DFT results

- gaseous Co(C13H19N2)2 (C13H19N2 has SMILES CC(C)N=c1cccccc1[N-]C(C)C), from the crystal structure (P-1, Z = 2, primitive cell): rev-vdW-DF2 molecular dipole moment 0.06 D, average Co–N bond length 1.940 angstrom
- periclase (magnesia), vacancy–Sc complex (V(Mg)–Sc(Mg)), charge -1, atom: Sc with 6 O at 2.03 to 2.19 Å, part of the defect: PBEsol ΔSCF on r2SCAN geometries (remark: such values missed their lab check, which had only other elements) Sc 2p XPS chemical shift vs. Sc on the Mg site (q = +1) -0.91 eV
- a single Ni adatom on Ir(111) under 3% of biaxial compression: r2SCAN+rVV10 (remark: this method missed its lab check on metal adatoms) adsorption energy relative to the free atom (negative = bound) -3.985 eV
- Sc on Hf's site near the interface of monoclinic HfO2(001) on amorphous SiO2, site bonded to 7 O atoms, 1.1 Å on the monoclinic HfO2 side of interface 2: DFT-HSE06 (remark: one site in one model; shallow levels aren't counted) stable charge state with the Fermi level at the VBM of monoclinic HfO2 1 e, thermodynamically stable charge q with EF at EC of monoclinic HfO2 -1 e